DFT results

Within HSE06, magnesium cadmium zinc telluride (MgCd2ZnTe4) (#8) is found to have a calculated band gap of 2.01 eV.

The (101) surface of Ta5Nb4Pt (P4/mmm) (9.6 Å film) was studied in r2SCAN+SOC, where its work function equals 3.57 eV.

Within PBEsol+D3(BJ), the neutral lanthanum vacancy in LaHBr2 (#194) (32-atom supercell) is found to have a calculated gap between filled and empty levels of 0.786 eV.

Within PBEsol, the (100) surface of CaRuCuSi2 (I-4m2) (11.9 Å film) is found to have a surface energy of 1.60 J/m2.

calcium lanthanum selenide (CaLaSe2) (#123) was studied in PBEsol, where its density of states within about 0.4 eV of the Fermi level equals 0.357 states/eV per atom.

The (100) surface of V8Au (I4/mmm) (17.7 Å film) was studied in r²SCAN, where its mean distance to the nearest neighbour equals 2.504 Å, its distance between the film's outermost nuclei equals 16.38 Å and its shortest distance between two atoms equals 2.349 Å.

Sn4BiAsP (P21/m) was studied in PBEsol+D3(BJ), where its density of states within about 0.4 eV of the Fermi level equals 0.410 states/eV per atom.

Within LDA, Mn2Li3NaBr4Cl4 (#6) is found to have a largest spin moment on one atom of 4.288 μB.

A neutral hydrogen interstitial defect in calcium hafnium niobium nitride (Ca4HfNb3N8) (#166) (relative to the pure elements, supercell of 32 atoms) was studied in PBEsol, where its defect formation energy equals 1.07 eV.

NaLa2FeO6 (R-3) was studied in LDA, where its largest spin moment on one atom equals 2.467 μB.

Within r²SCAN, Li substituting for Mg in CsK3Mg2Pb2 (Pm) (1 in 8) is found to have a substitution energy of 0.29 eV.

Within MS0, a neutral lithium interstitial defect in iridium indium oxide (IrInO4) (#14) (relative to the pure elements, supercell of 24 atoms) (remark: doubtful: it includes the strain energy of another functional's geometry) is found to have a defect formation energy of -2.44 eV.